DFT-r2SCAN run on Pd8In2Bi [Cmmm, orthorhombic], Cd_In, 1 out of 6 finished: substitution energy E_sub = 0.81 eV
vdW-DF-C09 run on LuSBr [Pmmn, orthorhombic], Cl_S, 1 out of 8 (remark: doubtful: it includes the strain energy of another functional's geometry) finished: substitution energy E_sub = 0.87 eV
MACE-MPA-0+D3(BJ) (machine-learned potential) run on MgAl2TiO6 [R3, rhombohedral], P_O (site 1 of 2), 1 out of 24 finished: substitution energy E_sub = 8.73 eV
DFT-r2SCAN run on TiCo4Au [F-43m, cubic], Cu_Au, 1 out of 4 (remark: doubtful) finished: substitution energy E_sub = 0.43 eV
r2SCAN+D4 run on trigonal silver fulminate (AgNCO) [R-3], Hg substituting for Ag, 1 in 6 (remark: doubtful: it includes the strain energy of another functional's geometry) finished: substitution energy E_sub = 0.99 eV
PET-OMat-S (machine-learned potential) run on Cd3Hg3S4Se2 [P3m1, trigonal], As_Se (next to 4 Cd), 1 out of 6 finished: substitution energy E_sub = 1.90 eV
DFT-HSE06 run on AgVO3 [C2/c], Ta substituting for V, 1 in 8 finished: substitution energy E_sub = -0.90 eV
DFT-HSE06 run on Fe3C-type Pt3Si, Co_Pt (site 2 of 2), 1 out of 24 (remark: doubtful: it includes the strain energy of another functional's geometry) finished: substitution energy E_sub = 0.19 eV
PET-MAD-S 1.6 (machine-learned potential) run on AgCd2InS4 [Cm, monoclinic], Bi_S (next to 1 Ag, 1 Cd and 2 In), 1 out of 16 finished: substitution energy E_sub = 2.16 eV
r2SCAN+SOC run on antiperovskite Sr3SnO, Ag_Sr, 1 out of 24 (remark: doubtful: it includes the strain energy of another functional's geometry) finished: substitution energy E_sub = 1.84 eV
DFT-PBEsol run on HfIrRhSn [I-4m2, tetragonal], Zr_Hf, 1 out of 8 finished: substitution energy E_sub = 0.01 eV
SevenNet-0 (machine-learned potential) run on Fe2AgS3 [Cmce, orthorhombic], Bi_S (4-fold site), 1 out of 12 (remark: doubtful: it relaxed to a cell whose proportions differ from the given one's by over 8%) finished: substitution energy E_sub = 1.32 eV